DFT results

Formula	Space group	Theory	Result
Ca2InPO2	I4/mmm	PBEsol	mass density 4.095 g cm⁻³; mean nearest-neighbour distance 2.324 Å; lattice parameter a 4.348 Å; cell parameter along the c axis 11.06 Å; ⟨dNN⟩ (Ca site, 4-fold coordination) 2.271 Å
Al3NPAs	P3m1, trigonal	r²SCAN	mass density 3.163 g cm⁻³; mean nearest-neighbour distance 2.156 Å; lattice parameter a 3.661 Å; cell parameter along the c axis 9.084 Å; average distance from the Al site to its first coordination shell 2.244 Å
Hg3SeTe2	Imm2, orthorhombic	r²SCAN	mass density 7.725 g cm⁻³; mean nearest-neighbour distance 2.741 Å; lattice parameter a 4.570 Å; length of lattice vector b 13.70 Å; cell parameter along the c axis 6.426 Å; ⟨dNN⟩ (Hg site, 4-fold coordination) 2.794 Å
BaSn2Bi2	P-3m1, trigonal	LDA	mass density 7.562 g cm⁻³; mean nearest-neighbour distance 3.153 Å; lattice parameter a 5.432 Å; cell parameter along the c axis 6.812 Å; ⟨dNN⟩ (Sn site, 4-fold coordination) 3.115 Å
ordered Al0.5InGa0.5S3	R3, rhombohedral	PBEsol	mass density 4.404 g cm⁻³; mean nearest-neighbour distance 2.418 Å; lattice parameter a 6.328 Å; cell parameter along the c axis 16.92 Å; ⟨dNN⟩ (S site, 4-fold coordination) 2.534 Å
ordered SnTe0.5Se0.5	Pmc2_1, orthorhombic	rev-vdW-DF2	mass density 6.152 g cm⁻³; mean nearest-neighbour distance 2.841 Å; lattice parameter a 4.335 Å; length of lattice vector b 4.622 Å; cell parameter along the c axis 11.96 Å; ⟨dNN⟩ (Sn site, 3-fold coordination) 2.914 Å
Ta4NbW3C4	Pm, monoclinic	r²SCAN	mass density 14.72 g cm⁻³; mean nearest-neighbour distance 2.151 Å; lattice parameter a 4.817 Å; length of lattice vector b 3.096 Å; cell parameter along the c axis 10.71 Å; lattice parameter β (conventional cell) 90.06 °
Fe3Pt	R-3m, rhombohedral	LDA	mass density 12.33 g cm⁻³; mean nearest-neighbour distance 2.500 Å; lattice parameter a 8.142 Å; cell parameter along the c axis 2.552 Å; ⟨dNN⟩ (Pt site, 8-fold coordination) 2.513 Å